{"compound": "BaLa3Ga4", "space_group": "Pmm2", "method": "r2SCAN+rVV10", "bulk modulus K [GPa]": 35}